Relaxed structures from a DFT study of interstitial Li at the As core of the 90° Shockley partial in GaAs (F-43m)

They can include metastable forms and reference structures, such as a clean host or a free molecule. Learned potentials proposed many of the starting structures, and made any amorphous part.

The defect in the dipole's cell (As288Ga288Li, net moment 1 μB), relaxed in r2SCAN:
577
Lattice="19.6274 -19.6999 0.0151 21.968 19.6999 -0.0305 0 0 16.0337" pbc="T T T"
Ga 22.716 -15.991 0.012
As 22.615 -13.538 0.009
Ga 17.98 -12.723 0.01
Ga 24.895 -12.676 0.004
As 10.967 -10.273 0.018
As 17.955 -10.262 0.01
As 24.867 -10.237 0.005
Ga 20.277 -9.441 0.009
As 20.313 -6.983 0.011
As 27.18 -7.001 0.006
Ga 15.695 -6.151 0.004
Ga 22.63 -6.155 0.01
Ga 29.481 -6.227 0.02
Ga 8.596 -6.122 0.017
As 29.52 -3.791 0.028
As 36.231 -3.778 0.015
As 8.508 -3.661 0.019
As 15.822 -3.692 0.002
As 22.742 -3.698 0.013
Ga 3.817 -2.867 0.011
Ga 18.183 -2.876 0.008
Ga 25.057 -2.864 0.01
As 18.513 -0.43 0.008
As 25.311 -0.41 0.012
Ga 35.912 0.272 0.013
Ga 1.128 0.419 0.011
Ga 20.835 0.422 -0.002
Ga 27.625 0.432 -0.005
As 35.423 2.796 -0.011
As 21.125 2.869 0.005
As 28.079 2.861 0.018
As 14.348 3.003 -0.002
Ga 23.455 3.707 0.01
Ga 16.636 3.751 0.004
As 30.557 6.109 0.03
As 16.704 6.184 0.007
As 23.571 6.163 0.004
Ga 32.904 6.929 0.003
Ga 18.999 6.992 0.001
Ga 25.898 6.984 0.011
As 12.129 9.422 -0.014
As 19.02 9.438 0
As 25.939 9.444 0
Ga 14.43 10.209 0.024
Ga 21.318 10.264 -0.007
Ga 28.265 10.263 0.008
As 21.283 12.717 -0.014
As 28.245 12.728 -0.008
Ga 16.681 13.482 -0.003
Ga 23.584 13.542 -0.015
As 23.483 15.998 -0.027
Ga 18.858 16.776 -0.025
Ga 31.811 -3.043 0.105
As 3.472 -0.414 0.07
Ga 7.903 0.417 0.066
Ga 30.483 3.626 0.067
As 14.406 12.641 0.059
As 32.035 -0.646 0.266
Ga 13.888 0.62 0.264
Ga 11.629 0.617 1.323
Ga 12.174 -6.062 1.947
As 12.237 -3.575 1.86
As 34.651 -0.495 1.918
As 10.96 2.937 1.903
As 16.967 -16.833 2.006
Ga 19.271 -15.99 2.01
As 19.158 -13.538 2.011
As 26.041 -13.497 1.992
Ga 14.453 -12.76 2.019
Ga 21.463 -12.715 2.011
As 14.457 -10.274 2.009
As 21.43 -10.261 2.011
As 28.306 -10.246 1.993
Ga 30.618 -9.489 2.004
Ga 9.809 -9.401 2.027
Ga 16.791 -9.442 2.017
Ga 23.732 -9.432 2.012
As 30.613 -7.064 2.008
As 16.832 -6.973 2.023
As 23.758 -6.982 2.013
As 9.826 -6.905 2.015
Ga 19.169 -6.159 2.019
Ga 26.063 -6.172 2.01
As 5.029 -3.669 2.024
As 19.292 -3.699 2.028
As 26.145 -3.72 2.011
Ga 21.628 -2.863 2.021
Ga 28.446 -2.921 2.018
Ga 35.12 -2.882 2.005
Ga 14.676 -2.82 1.987
As 28.67 -0.465 1.982
As 21.896 -0.411 2.03
Ga 17.486 0.416 2.038
Ga 24.222 0.439 2.018
Ga 39.301 0.416 1.968
As 4.234 2.877 2.001
As 17.705 2.868 2.01
As 24.592 2.88 2.021
Ga 34.143 3.552 2.017
Ga 20.01 3.699 2.014
Ga 26.959 3.695 2.037
Ga 6.485 3.765 1.964
Ga 13.204 3.827 1.976
As 34.084 6.057 1.994
As 13.262 6.244 2.005
As 20.12 6.153 2.006
As 27.061 6.159 2.02
Ga 29.413 6.948 2.044
Ga 8.699 7.025 1.951
Ga 15.571 6.985 2.011
Ga 22.428 6.988 2.009
As 15.581 9.418 2.02
As 22.468 9.445 2.001
As 29.451 9.435 2.014
Ga 17.87 10.242 2.004
Ga 24.781 10.275 2.003
As 17.836 12.687 1.999
As 24.761 12.735 1.994
Ga 20.12 13.521 1.991
Ga 27.078 13.569 1.999
As 20.022 15.972 1.98
Ga 22.297 16.812 1.975
As 21.993 19.27 1.972
Ga 32.892 -6.236 2.081
As 32.873 -3.802 2.147
Ga 7.348 -2.798 2.063
As 15.188 -0.404 2.069
Ga 4.652 0.432 2.062
As 31.681 2.726 2.069
As 7.036 -0.341 2.204
Ga 30.992 0.31 2.25
As 11.752 -0.365 3.654
Ga 35.876 0.401 3.831
Ga 11.18 -2.76 3.918
Ga 9.851 3.816 3.933
As 9.841 6.244 3.948
As 20.43 -16.823 4.016
Ga 22.72 -15.988 4.019
As 15.677 -13.539 4.015
As 22.611 -13.539 4.016
Ga 17.995 -12.714 4.016
Ga 24.901 -12.713 4.011
As 10.974 -10.27 4.024
As 17.968 -10.257 4.017
As 24.862 -10.269 4.013
Ga 27.158 -9.468 4.002
Ga 13.297 -9.398 4.006
Ga 20.286 -9.438 4.017
As 20.323 -6.982 4.018
As 27.157 -7.036 4.011
As 13.32 -6.906 3.986
Ga 29.467 -6.317 4.008
Ga 22.637 -6.152 4.018
Ga 15.676 -6.117 4.026
Ga 8.671 -6.011 4.026
As 29.463 -3.906 3.997
As 36.247 -3.753 3.996
As 22.752 -3.698 4.02
As 15.771 -3.649 4.039
As 8.698 -3.5 4.031
Ga 3.793 -2.877 4.016
Ga 18.154 -2.856 4.032
Ga 25.067 -2.872 4.018
As 3.46 -0.42 4.016
As 25.317 -0.419 4.019
As 38.216 -0.43 3.961
Ga 1.139 0.426 3.995
Ga 27.624 0.397 3.971
As 28.131 2.826 4.034
As 35.436 2.839 3.994
As 14.277 2.879 3.965
As 21.131 2.873 4.023
As 7.568 3.002 3.992
Ga 16.575 3.686 4.008
Ga 23.461 3.713 4.023
Ga 37.747 3.705 3.978
As 16.676 6.136 4.011
As 23.58 6.173 4.015
Ga 32.928 6.934 4.005
Ga 12.133 7.031 4.007
Ga 18.976 6.963 4.008
Ga 25.909 7.001 4.017
As 19.01 9.412 4.002
As 12.127 9.456 4.011
As 25.96 9.469 4.007
Ga 14.436 10.216 4.021
Ga 21.306 10.251 4.004
Ga 28.293 10.304 4.009
As 14.422 12.645 4.039
As 21.277 12.705 3.995
As 28.303 12.788 3.998
Ga 16.692 13.502 4.001
Ga 23.575 13.535 3.994
As 23.468 15.989 3.984
Ga 18.872 16.814 3.979
As 18.486 -0.41 4.095
Ga 14.051 0.41 4.059
Ga 20.829 0.424 4.064
Ga 30.571 3.573 4.092
As 30.588 6.074 4.053
Ga 31.686 -3.033 4.163
Ga 8.062 0.617 4.278
As 31.179 -0.632 4.643
Ga 10.314 0.612 5.341
As 28.913 -0.602 5.791
As 34.875 -0.46 5.86
As 10.935 2.933 5.914
As 16.966 -16.822 6.018
Ga 19.27 -15.989 6.024
As 19.16 -13.534 6.024
As 26.039 -13.494 6.029
Ga 14.502 -12.705 6.018
Ga 21.466 -12.715 6.024
As 21.432 -10.26 6.023
As 14.481 -10.236 6.008
As 28.308 -10.246 6.007
Ga 30.61 -9.464 6.032
Ga 9.811 -9.4 6.027
Ga 16.812 -9.424 6.02
Ga 23.734 -9.433 6.016
As 16.853 -6.964 6.017
As 23.761 -6.984 6.022
As 30.608 -7.035 6.037
As 9.825 -6.906 6.028
Ga 19.187 -6.151 6.023
Ga 26.068 -6.186 6.019
Ga 12.171 -6.061 6.01
As 5.005 -3.694 6.014
As 19.316 -3.696 6.023
As 26.145 -3.74 6.023
As 12.225 -3.57 6.008
Ga 28.452 -3.003 5.99
Ga 21.655 -2.861 6.031
Ga 35.103 -2.926 5.983
Ga 7.313 -2.819 6.015
As 21.977 -0.414 6.047
Ga 24.308 0.438 6.047
Ga 39.332 0.431 5.96
As 4.226 2.887 6.013
As 17.68 2.864 6.02
As 24.61 2.885 6.025
Ga 13.225 3.729 5.976
Ga 19.996 3.693 6.019
Ga 26.973 3.696 6.012
Ga 34.244 3.681 6.019
Ga 6.49 3.768 6.021
As 20.111 6.15 6.015
As 34.151 6.147 6.005
As 13.249 6.176 5.997
As 27.068 6.161 6.018
Ga 8.703 7.017 5.969
Ga 15.551 6.964 6.011
Ga 22.421 6.984 6.013
Ga 29.416 6.963 6.029
As 15.574 9.402 6.017
As 22.463 9.44 6.008
As 29.451 9.445 6.013
Ga 17.868 10.225 6.003
Ga 24.776 10.267 6.007
As 17.846 12.668 5.99
As 24.751 12.725 5.999
Ga 20.124 13.526 5.997
Ga 27.066 13.551 5.994
As 20.029 15.98 5.983
Ga 22.305 16.824 5.99
As 22.037 19.287 5.986
Ga 32.911 -6.277 6.059
As 32.886 -3.847 6.1
Ga 14.635 -2.789 6.065
As 6.769 -0.403 6.097
Ga 4.481 0.43 6.051
Ga 17.308 0.422 6.089
As 31.916 2.806 6.104
As 14.915 -0.337 6.207
Ga 32.62 0.418 6.312
As 10.193 -0.391 7.656
Ga 10.821 -2.784 7.918
Ga 35.957 0.375 7.861
Ga 9.864 3.785 7.933
As 20.43 -16.821 8.033
Ga 22.718 -15.986 8.033
As 15.675 -13.534 8.027
As 22.62 -13.53 8.029
Ga 17.994 -12.709 8.03
Ga 24.901 -12.667 8.022
As 10.977 -10.254 8.035
As 17.968 -10.247 8.029
As 24.879 -10.224 8.023
Ga 13.31 -9.419 8.016
Ga 20.289 -9.429 8.028
Ga 27.183 -9.419 8.012
As 20.33 -6.97 8.031
As 27.21 -6.973 8.025
As 13.352 -6.944 7.994
Ga 29.516 -6.179 8.04
Ga 8.596 -6.12 8.033
Ga 15.701 -6.142 8.024
Ga 22.651 -6.143 8.03
As 36.253 -3.801 7.967
As 8.507 -3.659 8.036
As 15.827 -3.685 8.022
As 22.782 -3.684 8.034
As 29.578 -3.723 8.037
Ga 3.819 -2.866 8.033
Ga 18.188 -2.869 8.031
Ga 25.112 -2.853 8.032
As 18.521 -0.424 8.032
As 25.545 -0.413 7.981
As 38.261 -0.438 7.963
Ga 20.847 0.425 8.026
Ga 27.971 0.416 7.977
As 35.443 2.815 8.01
As 7.62 2.891 8.003
As 21.128 2.874 8.023
As 28.189 2.864 7.993
As 14.344 3.003 8.014
Ga 23.459 3.713 8.019
Ga 37.749 3.705 8.002
Ga 16.63 3.756 8.02
As 30.598 6.108 8.026
As 9.833 6.217 7.969
As 16.7 6.188 8.02
As 23.57 6.168 8.018
Ga 12.13 6.998 7.999
Ga 18.995 6.995 8.017
Ga 25.899 6.985 8.016
Ga 32.936 6.955 8.008
As 12.126 9.429 8.011
As 19.019 9.439 8.013
As 25.94 9.445 8.013
Ga 14.435 10.196 8.022
Ga 21.316 10.267 8.011
Ga 28.266 10.265 8.014
As 14.42 12.624 8.04
As 21.284 12.719 8.005
As 28.245 12.731 8.005
Ga 16.699 13.461 7.988
Ga 23.585 13.546 8.005
As 23.485 16 7.997
Ga 18.868 16.796 7.983
As 3.481 -0.411 8.098
Ga 1.143 0.426 8.052
Ga 7.902 0.418 8.082
Ga 30.595 3.619 8.058
Ga 31.905 -3.023 8.166
Ga 13.881 0.621 8.282
As 32.499 -0.631 8.576
Ga 11.624 0.618 9.34
As 34.752 -0.641 9.72
As 12.235 -3.572 9.878
As 10.957 2.937 9.919
As 16.97 -16.825 10.031
Ga 19.273 -15.984 10.037
As 19.162 -13.532 10.033
As 26.042 -13.493 10.011
Ga 14.462 -12.746 10.03
Ga 21.468 -12.707 10.031
As 14.463 -10.263 10.027
As 21.441 -10.252 10.03
As 28.303 -10.241 10.014
Ga 30.608 -9.478 10.029
Ga 9.812 -9.395 10.042
Ga 16.797 -9.434 10.034
Ga 23.744 -9.417 10.031
As 16.841 -6.965 10.041
As 23.784 -6.965 10.033
As 30.604 -7.049 10.041
As 9.826 -6.901 10.033
Ga 19.179 -6.152 10.036
Ga 12.175 -6.059 9.965
Ga 26.093 -6.146 10.03
As 5.03 -3.67 10.044
As 19.31 -3.691 10.043
As 26.209 -3.689 10.037
Ga 35.131 -3.058 9.983
Ga 21.652 -2.855 10.032
Ga 14.674 -2.818 10.004
As 21.976 -0.407 10.019
Ga 24.345 0.428 9.981
Ga 39.285 0.422 9.993
As 4.237 2.879 10.021
As 17.703 2.875 10.025
As 24.62 2.879 10.01
Ga 34.143 3.568 10.008
Ga 20.008 3.706 10.027
Ga 26.986 3.685 10.008
Ga 6.487 3.768 9.982
Ga 13.202 3.827 9.993
As 34.099 6.072 10.005
As 13.262 6.243 10.021
As 20.117 6.159 10.023
As 27.072 6.153 10.011
Ga 8.698 7.028 9.97
Ga 15.57 6.985 10.026
Ga 22.427 6.991 10.022
Ga 29.418 6.962 10.025
As 15.579 9.415 10.031
As 22.467 9.447 10.018
As 29.452 9.445 10.016
Ga 17.869 10.239 10.018
Ga 24.781 10.274 10.017
As 17.836 12.682 10.009
As 24.761 12.734 10.012
Ga 20.118 13.523 10.007
Ga 27.078 13.567 10.015
As 20.014 15.975 9.994
Ga 22.291 16.816 9.996
As 21.98 19.274 10.003
Ga 32.914 -6.339 10.082
Ga 28.527 -2.885 10.057
Ga 7.348 -2.799 10.081
As 15.183 -0.402 10.084
As 28.917 -0.438 10.072
Ga 4.656 0.434 10.088
Ga 17.479 0.422 10.052
As 31.707 2.806 10.113
As 32.9 -3.933 10.159
As 7.04 -0.342 10.222
Ga 31.254 0.39 10.385
As 11.75 -0.365 11.673
Ga 11.178 -2.761 11.936
As 38.093 -0.443 11.934
Ga 35.678 0.332 11.927
Ga 9.852 3.814 11.95
As 20.439 -16.822 12.035
Ga 22.727 -15.982 12.039
As 15.654 -13.564 12.03
As 22.618 -13.531 12.035
Ga 17.98 -12.728 12.035
Ga 24.909 -12.699 12.029
As 10.973 -10.268 12.041
As 17.962 -10.267 12.033
As 24.877 -10.249 12.032
Ga 13.296 -9.399 12.023
Ga 20.283 -9.441 12.033
Ga 27.174 -9.433 12.023
As 20.328 -6.983 12.034
As 27.194 -6.989 12.036
As 13.32 -6.907 12.004
Ga 29.5 -6.216 12.049
Ga 15.676 -6.117 12.042
Ga 22.644 -6.146 12.032
Ga 8.671 -6.013 12.044
As 36.244 -3.785 12.025
As 22.772 -3.691 12.032
As 8.698 -3.502 12.049
Ga 3.79 -2.879 12.035
Ga 18.155 -2.854 12.04
Ga 25.094 -2.858 12.033
As 3.456 -0.422 12.037
As 25.381 -0.407 12.019
Ga 1.132 0.423 12.018
Ga 20.85 0.423 12.041
Ga 27.706 0.437 12.002
As 35.38 2.794 11.996
As 14.278 2.879 11.981
As 21.138 2.873 12.025
As 28.106 2.873 12.041
As 7.57 3 12.009
Ga 16.576 3.691 12.024
Ga 23.471 3.707 12.019
Ga 37.715 3.674 11.993
As 16.675 6.142 12.03
As 9.84 6.242 11.965
As 23.584 6.168 12.02
Ga 32.918 6.936 12.008
Ga 12.132 7.027 12.023
Ga 18.975 6.968 12.027
Ga 25.914 6.993 12.018
As 12.126 9.45 12.026
As 19.005 9.419 12.024
As 25.962 9.462 12.016
Ga 14.442 10.19 12.044
Ga 21.304 10.251 12.021
Ga 28.293 10.301 12.02
As 21.272 12.705 12.013
As 28.304 12.785 12.013
Ga 16.692 13.475 12.02
Ga 23.572 13.533 12.012
As 23.462 15.987 12.002
Ga 18.855 16.808 11.991
As 29.555 -3.774 12.065
As 15.773 -3.648 12.052
As 18.499 -0.408 12.092
Ga 14.049 0.411 12.075
Ga 30.501 3.668 12.077
As 30.565 6.137 12.055
As 14.428 12.608 12.068
Ga 31.845 -3.003 12.163
Ga 8.065 0.615 12.294
As 32.269 -0.618 12.395
Ga 10.318 0.612 13.364
Ga 39.252 0.405 13.94
As 10.937 2.934 13.931
As 16.956 -16.84 14.018
Ga 19.266 -15.998 14.035
As 19.152 -13.543 14.04
As 26.038 -13.496 14.045
Ga 14.457 -12.759 14.032
Ga 21.461 -12.717 14.04
As 14.457 -10.275 14.024
As 21.43 -10.261 14.039
As 28.304 -10.251 14.023
Ga 30.604 -9.472 14.043
Ga 9.809 -9.403 14.046
Ga 16.792 -9.449 14.034
Ga 23.734 -9.427 14.032
As 16.841 -6.983 14.031
As 23.764 -6.976 14.038
As 9.825 -6.909 14.046
Ga 19.176 -6.163 14.034
Ga 26.071 -6.161 14.038
Ga 12.17 -6.063 14.027
As 5.005 -3.699 14.03
As 19.305 -3.705 14.031
As 26.163 -3.709 14.046
As 12.226 -3.571 14.024
Ga 35.113 -2.976 14.036
Ga 21.643 -2.868 14.032
Ga 7.313 -2.822 14.032
As 34.701 -0.564 13.951
As 28.684 -0.46 14.043
As 21.95 -0.419 14.036
Ga 24.268 0.44 14.021
As 4.23 2.885 14.03
As 17.685 2.864 14.033
As 24.591 2.885 14.034
Ga 34.132 3.592 14.004
Ga 13.228 3.728 13.993
Ga 20.004 3.689 14.028
Ga 26.943 3.712 14.042
Ga 6.493 3.766 14.038
As 20.115 6.147 14.029
As 34.081 6.078 14.021
As 13.252 6.173 14.012
As 27.056 6.172 14.035
Ga 8.702 7.013 13.984
Ga 15.552 6.965 14.036
Ga 22.427 6.977 14.026
As 22.465 9.435 14.023
As 29.445 9.456 14.034
Ga 17.864 10.232 14.029
Ga 24.779 10.259 14.021
As 17.833 12.677 14.027
As 24.752 12.718 14.013
Ga 20.115 13.524 14.015
Ga 27.067 13.545 14.011
As 20.015 15.979 13.998
Ga 22.292 16.822 14.004
As 21.986 19.282 13.987
As 30.602 -7.048 14.054
Ga 32.909 -6.317 14.089
As 32.894 -3.911 14.14
Ga 28.47 -2.913 14.057
Ga 14.636 -2.79 14.079
As 6.772 -0.406 14.114
Ga 4.485 0.429 14.064
Ga 17.317 0.421 14.093
As 31.637 2.745 14.1
Ga 29.4 6.98 14.056
As 15.572 9.403 14.052
As 14.922 -0.338 14.219
Ga 31.004 0.25 14.237
Li 33.411 1.256 15.511
As 10.194 -0.392 15.677
Ga 10.822 -2.786 15.935
Ga 9.866 3.784 15.95
As 20.428 -16.827 16.042
As 15.653 -13.555 16.041
Ga 13.299 -9.435 16.031
Ga 27.169 -9.44 16.028
As 13.347 -6.956 16.009
As 38.237 -0.463 15.975
As 7.622 2.89 16.02
Ga 37.761 3.688 16.001
As 9.835 6.215 15.984
Ga 12.133 6.994 16.013
